Computed values

compound	symmetry	case	theory	remark	average electron effective mass [m_e]
BeZnGe2N4	Aem2	-	DFT-PBEsol	-	0.23
Ca4H6BrCl	C2/m	+3% uniaxial strain along [010]	DFT (r2SCAN)	doubtful	0.60
LiLa2AgO2Se2	P-4m2	-	DFT-PBEsol	-	0.29
C10H6Cl2N2S2	P-1	at 4 GPa	optB88-vdW	-	0.74